Calculated properties

neutral Ge–O bond hydrolysis in Ge(SiH3)3–OH (SiGe cluster model) in water, 3 further explicit waters, in pure water, direct path with no adduct by ωB97M-V/SMD//B3LYP-D4 (remark: this method missed its lab check) → ΔG of the reactant complex vs. separated reactants (25 °C) 14.5 kJ/mol, Gibbs free energy of the transition state (Ge–O formation, Ge–O cleavage and 4 H transfers) relative to the separated reactants at 25 °C 107.4 kJ/mol, product-complex free energy at 25 °C, referenced to the free reactants 12.0 kJ/mol
bare Mo(110), band of the in-plane vibration of H bonded to three Mo (mixed with the up-and-down vibration of H bonded to three Mo; the higher in wavenumber of 2 such; one mode per cell) at the reacting site before the step C5H5* + H* → CpH (earlier: CpH dissociates at a bond to H), 1.1 nm² cell by r2SCAN+rVV10 (remark: such values missed their lab check in r2SCAN+rVV10) → harmonic vibrational frequency 847 1/cm, harmonic frequency with H replaced by D 599 1/cm
GaP (gallium monophosphide), complex formed by a vacant gallium site and a tin atom occupying a gallium lattice site, in the lowest form on its migration path by HSE (remark: a rival form or path lies close; not checked against measurements) → relaxation volume for q = -2, E_F at the VBM -4.4 Å^3, V_rel (q = -2, E_F = CBM) 2.0 Å^3
hexagonal cadmium(II) selenide, niobium atom occupying a cadmium lattice site by HSE → shortest Nb–Se bond length, q = +3 2.42 Å, Nb dopant offset from the lattice site at q = +3 0.02 Å, shortest Nb–Se bond length, q = +2 2.48 Å, Nb dopant offset from the lattice site at q = +2 0.02 Å
Ti2AlN in P63/mmc, vacancy-mediated hafnium diffusion, on Al's site, paired with a vacancy of Al by r²SCAN → magnetic moment of Hf at the transition state 0 μ_B, saddle-point relaxation volume 7.3 Å^3, shortest Hf–Ti separation in the transition-state geometry 2.79 Å, shortest Hf–Al separation in the transition-state geometry 2.92 Å
interstitial H near the interface of SiO2 on Si(001) (model 2), 1.2 Å into the Si from interface 1, bonded to 2 Si at charge +1, bonded to 1 O at charge -1 by HSE (remark: one site in one model; this method missed its lab check) → one third of the trace of the 29Si hyperfine tensor A, atom with the most spin, charge state 0 -188.0 MHz
perovskite-type BaTiO3/BaZrO3 superlattice with (001) interfaces, 2 and 2 cation planes in turn, stress-free, space group Pnc2, pseudocubic axes a ≤ b, single domain at 0 K and fixed strain by GGA-PBEsol (remark: the same calculation in r2SCAN+rVV10 missed its lab check; the cell is polar, so this may be a frozen ferroelectric's response) → avg. static dielectric constant κ 43.0, out-of-plane static dielectric constant 60.8, static relative permittivity along the a axis 34.1, static dielectric constant along b 34.1, c-axis static dielectric constant 60.8
reaction Al(C2H5)3* → Al(C2H5)2* + C2H5* on Al-terminated γ-TiAl(110) precovered with 6.6 C2H5 per nm², 1.37 nm² cell by harmonic transition-state theory on optB88-vdW//rev-vdW-DF2 (remark: the same calculation in rev-vdW-DF2 missed its lab check on clean surfaces' barriers; the barrier may be too high, as the path starts above the reactants' lowest state; the saddle has no imaginary mode on a rigid slab; the surface itself rearranges; the layer rearranges into a higher form than its reference, and a lower one may exist; may include a further rebuilding of the surface; may be too fast, as any rise to the separated fragments isn't counted) → log10 of the reactive uptake coefficient at 300 °C, excluding site blocking by the layer -31.7